We ran r²SCAN+D3(BJ) on a copper sesquioxide(010) slab [Fdd2, orthorhombic] (11.9 Å thick film) and found that its electron affinity is 6.77 eV.

We ran MACE-MPA-0 (machine-learned potential) on a RhSn2(311) slab [Fm-3m, cubic] (11.4 Å thick film) and found that its surface energy is 0.94 J/m².